DFT results

Task: estimate the HSE06 result for MgO$_{4}$PtZn [Imma, No. 74] (temperature: 300).
Answer: κ$_{L}$ along c at room temperature (HSE06, phonon BTE) 26.73 W/(m·K)

Q: What does r2SCAN give for AlBaLaO$_{4}$ [P2$_{1}$2$_{1}$2$_{1}$, No. 19]?
A: The magnetic moment is 0.00 Bohr magnetons per atom.

Task: estimate the r2SCAN result for the (0 1 1) surface plane of Ga$_{5}$Rh$_{6}$Y$_{3}$ [Pmmn, No. 59].
Answer: workfunction 4.09 eV

Q: What does r2SCAN give for O$_{13}$Sr$_{5}$Ti$_{5}$ [P4/m, No. 83]?
A: The E$_{f}$ is -3.24 eV atom⁻¹.

Task: estimate the an optimally tuned hybrid (PBE-based) result for Au$_{2}$O$_{11}$Ta$_{4}$ [Cc, No. 9].
Answer: tuned percentage of short-range HF exchange 38.2 % and Wannier spread Ω of the orbital used for tuning 1.06 Å²

Q: What does r2SCAN give for BaCu6As4 [I4/mmm]?
A: The ρ$_{ph}$(300 K) along the most conductive axis is 25.21 uOhm cm.

Task: estimate the r2SCAN result for Mn5Al [Cmmm] (no spin).
Answer: average volume per atom 10.9 Å3/atom

Q: What does r2SCAN give for LiOsF6 [R-3]?
A: The average volume per atom is 12.5 Å3/atom.

Task: estimate the r2SCAN result for Fe5Co6Ga [Immm].
Answer: shear modulus of elasticity 117 GPa and E-modulus 295 GPa

Task: estimate the r2SCAN result for CaTa2N4 [Cmcm].
Answer: ρ$_{calc}$ 9.14 g/cm³, energy above the lowest-energy combination of other phases -32 meV per atom and cohesive energy of the solid 6.70 eV atom⁻¹

Task: estimate the r2SCAN+rVV10 result for Br$_{2}$NbSe$_{2}$ [P$\bar{1}$, No. 2].
Answer: r2SCAN-BTE phonon thermal conductivity at room temperature, maximised over all directions 6.12 W/(m·K)

Task: estimate the r2SCAN result for the (20-21) surface of ZrNiGa [P-62m] (no spin).
Answer: surface energy γ 2.03 J/m2

Q: What does r2SCAN give for N$_{3}$TiY$_{2}$ [Immm, No. 71]?
A: The bulk modulus B$_{0}$ is 195 GPa.

Task: estimate the r2SCAN+rVV10 result for GeO$_{5}$SnSr [C2/c, No. 15].
Answer: E$_{f}$ -2.36 eV atom⁻¹

Q: What does r2SCAN give for Ni$_{9}$O$_{10}$ [P$\bar{1}$, No. 2]?
A: The bulk modulus B$_{0}$ is 196 GPa.

Task: estimate the r2SCAN result for HTeU [P$\bar{6}$m2, No. 187] (remark: the magnetic order is undecided).
Answer: magnetic moment 1.00 Bohr magnetons per atom